DFT results

With PBE0@PBE, we obtain for Cs3Mg3Br5Cl4 (P-1) a calculated E_gap of 6.14 eV. Calculations on B4 ZnO(10-10) surface (11.2 Å thick film) with HSE06@PBE yield a calculated E_gap of 2.55 eV. Experiment gives bulk ZnO (wurtzite, P63mc) a band gap of 3.4 eV (300 K).